{"formula": "ZnMgO2", "sg": "Pmmn", "xc": "r²SCAN+rVV10", "remark": "doubtful: it includes the strain energy of another functional's geometry", "ΔEf [eV per atom]": -2.35}
{"formula": "AlZnCuPd", "sg": "F-43m", "xc": "DFT (r2SCAN)", "ΔEf [eV per atom]": -0.47}
{"formula": "SnPtPd2", "sg": "P4/mmm", "case": "(001) in-plane biaxial strain of -3%", "xc": "DFT (r2SCAN)", "calculated Eg [eV]": 0.00}
{"formula": "PbCd3Se4", "sg": "I-42m", "xc": "DFT (PBEsol)", "mean high-frequency relative permittivity": 7.597, "long-wavelength index of refraction (isotropic average)": 2.756}
{"formula": "CdZn3Te4", "sg": "Amm2", "xc": "SOGGA11", "atomic volume [Å3/atom]": 34.2}
{"formula": "ZnK2MgH5F", "sg": "I4mm", "xc": "r²SCAN+D4", "mean high-frequency relative permittivity": 3.556, "long-wavelength index of refraction (isotropic average)": 1.886}
{"formula": "CuAgZnGeS4", "sg": "I-4", "case": "+3.38% shear strain between [110] and [001]", "xc": "DFT (r2SCAN)", "remark": "without LO-TO splitting", "ω_max(Γ) [cm⁻¹]": 367}
{"formula": "K2CsBr3", "sg": "P-3m1", "xc": "DFT (LDA)", "calculated Eg [eV]": 3.87}
{"formula": "Mg2V2O7", "sg": "C2/m", "case": "-1.5% biaxial strain in the (100) plane", "xc": "AM05", "calculated Eg [eV]": 2.64}
{"formula": "K6B2AsP3", "sg": "P1", "xc": "DFT (PBEsol)", "atomic volume [Å3/atom]": 28.6}
{"formula": "Al2ZnGeN4", "sg": "Pm", "xc": "hybrid DFT (HSE06)", "mass density [g/cc]": 4.723, "average distance from each atom to its closest neighbor [angstrom]": 1.864, "a-axis length [angstrom]": 5.084, "cell parameter along the b axis [angstrom]": 3.117, "cell parameter along the c axis [angstrom]": 5.503, "β angle of the conventional unit cell [deg]": 90.04}
{"formula": "Co5Fe4", "sg": "I4/mmm", "xc": "HISS", "remark": "doubtful: the cell isn't fully relaxed", "DOS within ~0.2 eV of EF [states/eV per atom]": 0.292, "spin polarization near EF [%]": -25.70, "largest atomic spin magnetic moment [μB]": 3.305}
{"formula": "IrRu5W2", "sg": "Amm2", "xc": "DFT (PBEsol)", "atomic volume [Å3/atom]": 13.9}
{"formula": "ScFrSe2", "sg": "P6_3/mmc", "xc": "DFT (PBEsol)", "directionally averaged hole effective mass (harmonic mean) [m_e]": 0.468}
{"formula": "Hg2CuBS4", "sg": "I-4", "case": "under uniaxial strain of +0.75% in the [100] direction", "xc": "DFT (r2SCAN)", "atomic volume [Å3/atom]": 19.3}
{"formula": "antiferroelectric KCN", "xc": "vdW-DF-cx", "ΔEf [eV per atom]": -0.39, "measured": "KCN (Fm-3m): formation enthalpy = -26.9 kcal/mol (298 K)"}
{"formula": "Ta2O5", "sg": "C2/m", "case": "(100) in-plane biaxial strain of -1%", "xc": "AM05", "calculated Eg [eV]": 3.10, "measured": "Ta2O5 (phase not stated): band gap = 4.0 eV (n-type)"}
{"formula": "PtCaN", "sg": "P4_2/mmc", "case": "(110) in-plane biaxial strain of +1.5%", "xc": "hybrid DFT (HSE06)", "remark": "without LO-TO splitting", "ω_max(Γ) [cm⁻¹]": 891}
{"formula": "SnInNi", "sg": "Ima2", "xc": "hybrid DFT (HSE06)", "calculated Eg [eV]": 0.00}
{"formula": "Zn4SeS2Te", "sg": "I-4", "xc": "DFT (r2SCAN)", "a-axis length [angstrom]": 5.643, "cell parameter along the c axis [angstrom]": 11.25, "mass density [g/cc]": 4.934, "average distance from each atom to its closest neighbor [angstrom]": 2.396, "shortest S–neighbor distance in the first coordination shell [angstrom]": 2.347, "first-shell S bond distance (max.) [angstrom]": 2.361}
{"formula": "KCsH2S2", "sg": "Pm", "case": "+2% (100) biaxial strain, out-of-plane dimension fixed", "xc": "evGW@r²SCAN", "calculated min. direct gap [eV]": 6.345}
{"formula": "InGa5Sb4As2", "sg": "P1", "xc": "WC", "remark": "doubtful: it includes the strain energy of another functional's geometry", "ΔEf [eV per atom]": -0.16}
{"formula": "PbMg2GePAs3", "sg": "P1", "xc": "HISS", "atomic volume [Å3/atom]": 25.7}
{"formula": "SrSbBiO6", "sg": "P312", "xc": "SevenNet-0 (machine-learned potential)", "VRH shear modulus G [GPa]": 35.02, "Hill Young's modulus EH [GPa]": 91.45, "second-order elastic constant C11 [GPa]": 169.5, "second-order elastic constant C12 [GPa]": 84.57, "second-order elastic constant C13 [GPa]": 47.44, "second-order elastic constant C33 [GPa]": 79.73}
{"formula": "CdZnBa4", "sg": "Cmmm", "xc": "HSE12s", "calculated Eg [eV]": 0.00}
{"formula": "PtTa5", "sg": "Cmmm", "xc": "PET-OMat-S (machine-learned potential)", "atomic volume [Å3/atom]": 17.7}
{"formula": "CaAgSeCl", "sg": "R-3m", "case": "+1.5% biaxial strain in the (0001) plane", "xc": "r²SCAN+D3(BJ)", "wavenumber of the lowest-lying optical phonon at the Brillouin zone centre (negative if imaginary) [cm⁻¹]": 48.63}
{"formula": "dolomite-type BaB2SnO6", "xc": "HISS+SOC", "calculated min. direct gap [eV]": 7.061}
{"formula": "BaPbW2O8", "sg": "I-4m2", "xc": "N12", "ΔEf [eV per atom]": -2.21}
{"formula": "Zr2IClBr4", "sg": "Pm", "xc": "rVV10", "atomic volume [Å3/atom]": 31.6}
{"formula": "PdRuSc2", "sg": "Fm-3m", "xc": "TM", "atomic volume [Å3/atom]": 16.8}
{"formula": "AgAu", "sg": "P-6m2", "xc": "DFT (r2SCAN)", "mass density [g/cc]": 14.49, "average distance from each atom to its closest neighbor [angstrom]": 2.905, "a-axis length [angstrom]": 2.905, "cell parameter along the c axis [angstrom]": 4.781, "average distance from the Au site to its 12 nearest neighbors [angstrom]": 2.912}